{"compound": "trigonal GeBiSb3Te7", "space_group": "No. 156", "method": "r2SCAN", "hole effective mass (harmonic mean over directions) [m₀]": 0.090}
{"compound": "monoclinic Na2CoAlO4", "space_group": "No. 12", "method": "PBE", "hole effective mass (harmonic mean over directions) [m₀]": 4.611}
{"compound": "monoclinic PtBrCl", "space_group": "No. 9", "system": "(010) plane strained biaxially by +1.5%", "method": "LDA", "hole effective mass (harmonic mean over directions) [m₀]": 1.662}
{"compound": "B6N5P", "space_group": "Cm", "system": "+2% biaxial strain in the (010) plane, other dimensions held", "method": "PBEsol", "remark": "doubtful", "hole effective mass (harmonic mean over directions) [m₀]": 0.310}